Computed values

Crystal & Space group & Case & Theory & D(E) averaged from about 0.4 eV below to about 0.4 eV above E$_{F}$ [states/eV per atom] \\
\hline
Sr$_{2}$CaZn$_{3}$Sn$_{4}$ intermetallic & P$\bar{4}$m2, #115 & neutral Zn-on-Sn antisite ($\mathrm{Zn_{Sn}}$) (site 2 of 3), 30-atom cell & AM05 & 0.323 \\